DFT results

Calculations on gaseous TaFCl4⁻ (doublet, anion of: tetrachlorofluorotantalum) with ωB97X-D3(BJ) yield a zero-point energy of 0.181 eV, a lowest harmonic wavenumber of 66 cm-1 and a highest harmonic wavenumber of 651 cm-1.
With ωB97X-D3(BJ), we obtain for gaseous SiF(NHMe)⁺ (doublet, cation of: fluoro(methylamido)silicon) a zero-point energy of 1.588 eV, a lowest harmonic wavenumber of 144 cm-1 and a highest harmonic wavenumber of 3573 cm-1.
Calculations on gaseous NiBr2⁺ (doublet, rearranged, cation of: nickel dibromide) with ωB97X-D3(BJ) (remark: a ground state's spin is unsure) yield a zero-point energy of 0.043 eV.
With ωB97X-D3(BJ), we obtain for gaseous C2F2⁻ (doublet, anion of: difluoroacetylene) a zero-point energy of 0.286 eV.
Calculations on gaseous TeBr2⁻ (doublet, anion of: tellurium dibromide) with ωB97X-D3(BJ) yield a zero-point energy of 0.023 eV.
Calculations on gaseous [(AlBr3)2]⁻ (doublet, rearranged, anion of: aluminium tribromide dimer) with ωB97X-D3(BJ) yield a zero-point energy of 0.206 eV, a lowest harmonic wavenumber of 17 cm-1 and a highest harmonic wavenumber of 461 cm-1.
Calculations on gaseous GeH(vinyl)⁻ (doublet, anion of: hydrido(vinyl)germanium) with ωB97X-D3(BJ) yield a zero-point energy of 1.269 eV, a lowest harmonic wavenumber of 271 cm-1 and a highest harmonic wavenumber of 3169 cm-1.
Calculations on gaseous As(OEt) (name: ethoxoarsenic) with ωB97X-D3(BJ) yield a zero-point energy of 1.912 eV.
With ωB97X-D3(BJ), we obtain for gaseous SnFI⁺ (doublet, cation of: fluoroiodotin) a zero-point energy of 0.053 eV.
With ωB97X-D3(BJ), we obtain for gaseous HBr⁻ (doublet, in loosely held pieces, anion of: hydrogen bromide) (remark: the ion is at best metastable) a zero-point energy of 0.033 eV and a harmonic wavenumber of 530 cm-1.
With ωB97X-D3(BJ), we obtain for gaseous WOCl4(OH2)⁻ (doublet, anion of: aquatetrachlorooxotungsten) a zero-point energy of 0.916 eV.
Calculations on gaseous IrCl(NH2)⁻ (triplet, anion of: amidochloroiridium) with ωB97X-D3(BJ) yield a zero-point energy of 0.676 eV, a lowest harmonic wavenumber of 110 cm-1 and a highest harmonic wavenumber of 3635 cm-1.
Calculations on gaseous LaCl3(C2H4) (name: trichloro(ethylene)lanthanum) with ωB97X-D3(BJ) yield a zero-point energy of 1.514 eV.
With ωB97X-D3(BJ), we obtain for gaseous SeMeBr⁺ (doublet, cation of: bromo(methyl)selenium) a zero-point energy of 1.040 eV, a lowest harmonic wavenumber of 134 cm-1 and a highest harmonic wavenumber of 3188 cm-1.
With ωB97X-D3(BJ), we obtain for gaseous CuCp(NMe3)⁺ (doublet, cation of: (cyclopentadienyl)(trimethylamine)copper) a zero-point energy of 5.616 eV.
With ωB97X-D3(BJ), we obtain for gaseous In(SiH3)2⁻ (singlet, anion of: bis(silyl)indium) a zero-point energy of 1.252 eV.